DFT results

WC run on Mo in Im-3m, (001) surface, 6.3 Å film finished: density of electronic states g(E) within roughly 0.2 eV on either side of the Fermi level = 1.339 states/eV per atom